Simulation summary

With r2SCAN+rVV10, we obtain for hexagonal HgPd₂Te [P6̄m2] a density of 10.99 g/cm³, an energy above competing phases of 111 meV/atom, a cohesive energy of 3.25 eV/atom and a states at Fermi level of 0.60 per eV per atom.
Calculations on Cs4Te2Cl3 [I4/mmm] with r2SCAN+rVV10 yield a density of 4.37 g/cm³, an energy above competing phases of 42 meV/atom, a cohesive energy of 3.12 eV/atom and a states at Fermi level of 0.07 per eV per atom.